formula  system  theory  remark  distortion energy of the surface on adsorption [eV]  energy cost of distorting the adsorbate from its free geometry to its adsorbed geometry [eV]  ΔE_int of the deformed adsorbate and slab [eV]  nonlocal dispersion contribution to the adsorption energy [eV]
SiH2(NHtBu)2 adsorbed on α-cristobalite SiO2(101) with 2.4 OSiMe3 and 2.4 OH per nm²  0.61 intact molecules per nm²  r2SCAN+rVV10  distant slab atoms move, so it may depend on the cell's size; one of several forms of this termination  0.08  0.01  -0.62  -0.53